| Crystal | Symmetry | System | Method | Electron affinity [eV] | expt. |
|---|---|---|---|---|---|
| BaSrMgAs2 | Cmc21 | (100) surface, 9.0 Å film | DFT (PBEsol) | 2.87 | - |
| AgAlTe₂ | - | film, in (010) orientation,, slab thickness ca. 9 Å, Miller indices {110} in the underlying cubic lattice, Se substitution at the outermost Te positions | TM | 4.23 | - |
| (11-20)-oriented SnGeSiO₆ surface | P312 | 9.6 Å thick film | hybrid DFT (HSE06) | 5.52 | - |
| (100)-oriented Li₄CuNBr₂ surface | Immm | 3.6 Å thick film | DFT (r2SCAN) | 2.64 | - |
| BiSb₅Se₆Te₃ | Cm | freestanding sheet, number of layers: 1 | rMS-RPBEl | 4.52 | - |
| (010)-oriented LaVOSe₂ surface | C2/m | 7.8 Å thick film | DFT (r2SCAN) | 3.89 | - |
| (001)-oriented AuCuSeS₃ surface | P2₁/m | 22.9 Å thick film | DFT (PBEsol) | 4.62 | - |
| HfO2 | P42/nmc | (101) surface, 11.7 Å film | HISS+SOC | 1.64 | HfO2 (phase not stated): electron affinity 2.7 eV |